Crystal  System  Method  Remark  Thermochemical onset at 0 K [eV]
Al(SiH3)⁺ + Cl + 2e⁻ channel in electron ionization of gaseous Al(SiH3)Cl  -  ωB97M-V//ωB97X-D3(BJ)  not checked against measurements  11.04
FeO⁺ + O + 2e⁻ channel in electron ionization of gaseous FeO2  -  B2GP-PLYP-D3(BJ)//ωB97X-D3(BJ)  not checked against measurements; a ground state's spin is unsure  12.15
gas-phase ion-pair dissociation e⁻ + InBr2I → InBrI⁺ + Br⁻ + e⁻  -  B2GP-PLYP-D3(BJ)//ωB97X-D3(BJ)  not checked against measurements  7.42
gas-phase dissociative electron attachment e⁻ + SnMe3(NHtBu) → SnMe2(NHtBu)⁻ + CH3  -  ωB97M-V//ωB97X-D3(BJ)  not checked against measurements  1.17
CuH⁺ + Cl + 2e⁻ channel in electron ionization of gaseous CuHCl  -  r2SCAN-D4//ωB97X-D3(BJ)  not checked against measurements  12.13
Sn(OH)⁺ + O + 2e⁻ channel in electron ionization of gaseous SnO(OH)  -  ωB97M-V//ωB97X-D3(BJ)  not checked against measurements  10.22
gas-phase dissociative electron attachment e⁻ + Co(C2Me2)(CO)(NO) → Co(C2Me2)(NO)⁻ + CO  C2Me2: 2-butyne  r2SCAN-D4//ωB97X-D3(BJ)  not checked against measurements  0.87
electron-impact cracking of SiH3(OAc) gas to SiH3⁺ + OAc + 2e⁻  -  r2SCAN-D4//ωB97X-D3(BJ)  not checked against measurements  12.70
the gas-phase dissociative ionization e⁻ + NiMe2 → NiMe⁺ + CH3 + 2 e⁻  -  ωB97M-V//ωB97X-D3(BJ)  not checked against measurements; a ground state's spin is unsure  9.90
gas-phase ion-pair dissociation e⁻ + MgCl(OH) → Mg(OH)⁺ + Cl⁻ + e⁻  -  ωB97M-V//ωB97X-D3(BJ)  not checked against measurements  8.62
the gas-phase ion-pair formation e⁻ + TaOBr2 → TaBr2⁺ + O⁻ + e⁻  -  B2GP-PLYP-D3(BJ)//ωB97X-D3(BJ)  not checked against measurements  14.42
dissociative electron attachment to gas-phase InH3(C2H4) yielding H⁻ and InH2(C2H4)  -  CCSD(T)//ωB97X-D3(BJ)  not checked against measurements  2.31
gas-phase ion-pair formation e⁻ + Ru(acac)(CO)2 → Ru(acac)(CO)⁻ + CO⁺ + e⁻  acac: acetylacetonato  r2SCAN-D4//ωB97X-D3(BJ)  not checked against measurements; a ground state's spin is unsure  15.14
the gas-phase dissociative ionization e⁻ + Al(OMe)2 → Al(OMe) + OCH3⁺ (rearranged) + 2 e⁻  -  r2SCAN-D4//ωB97X-D3(BJ)  not checked against measurements  10.23
gas-phase DEA reaction SiH2I2 + e⁻ → SiHI2⁻ + H  -  PBE0-D3(BJ)//ωB97X-D3(BJ)  not checked against measurements  0.81
gas-phase ion-pair dissociation e⁻ + IF2 → IF⁺ + F⁻ + e⁻  -  r2SCAN-D4//ωB97X-D3(BJ)  not checked against measurements  9.44